Simulation summary

compound, space group, case, theory, remark, result
interstitial H in amorphous In-Ga-Zn oxide (In:Ga:Zn = 2:2:1), -, 168-atom sample no. 2, HSE06 (relaxed in HSE06) + transition-state theory with r²SCAN prefactors, "a learned potential made the glass; the activation energy is too high, to judge by measurements", "activation energy of the defect's diffusivity at charge +1, 100 to 400 °C 1.42 eV; log10 D0 (cm²/s), q = +1, 100–400 °C -1.1"
AlN, P6_3mc, "periodically ordered alloy containing 1 Y_Al per 2 Al lattice sites, WZ structure, P3m1 AlYN2 cell, charge state q = 0, Y substituted on whole (0001) planes, tension ∥ [0001], other σij = 0", DFT (r2SCAN), -, strain energy at 15% tensile strain 165.2 meV per atom; strain energy at 17.5% tensile strain 218.3 meV per atom; strain energy at 20% tensile strain 272.2 meV per atom; strain energy at 22.5% tensile strain 323.6 meV per atom
the Si vacancy on Ca-terminated CrB-type CaSi(110), -, "ideal cut, lowest-energy termination", RPBE, not checked against measurements; its lowest form is Ca vacancy plus Ca on Si's site; uses lower magnetic states in which it wasn't relaxed; this ideal face wouldn't be stable in equilibrium, ΔEf^eff vs. stoichiometric bulk at 300 °C 0.25 eV
4-layer MoS2 slab with the stacking sequence AbA BcB AbA BcB, -, "stacking listed bottom to top, anions in uppercase, symmetric dual-gate doping, electronic temperature 300 K, fixed atomic positions, step = top minus bottom vacuum potential, both extrapolated to the midplane between the outermost atoms", DFT (LDA), the same calculation in r2SCAN+rVV10 missed its lab check, electrostatic potential step at p = 3×10¹³ cm⁻² -89.3 mV; electrostatic potential step at p = 1×10¹³ cm⁻² -91.9 mV; electrostatic potential step at p = 0.3×10¹³ cm⁻² -87.8 mV; Δφ at zero carrier concentration -84.9 mV; Δφ (0.3×10¹³ electrons/cm²) -85.3 mV; Δφ (1×10¹³ electrons/cm²) -82.3 mV